Calculated properties

## nitrided SiO2 on the (0001) and (000-1) faces of 4H-SiC, Si atom (bonded to 3 O at 1.65 to 1.69 Å and 1 Si at 2.56 Å; 1.4 Å from the defect's centre; 5.6 Å into the amorphous SiO2 from the interface at the Si face (0001) of 4H-SiC) at an O vacancy (charge 0; 5.4 Å into the amorphous SiO2 from the interface at the C face (000-1) of 4H-SiC) in a stack
DFT-HSE06 results
remark: one small model of the interface
ground-state IAO charge of Si: 1.41 e